Calculated properties

When double perovskite LiBa2IO6 is calculated with r²SCAN, the conduction-band effective mass is 0.64 m0.